DFT results

ordered Hg0.75Zn0.25 in Pm-3m, no. 221 / TPSS / density of states within about 0.2 eV of the Fermi level 0.336 states/eV per atom / mean Fermi velocity 12.07 10⁵ m/s
O6RuSr2Ti in I4/m, no. 87 / optB86b-vdW / density of states within about 0.2 eV of the Fermi level 0.560 states/eV per atom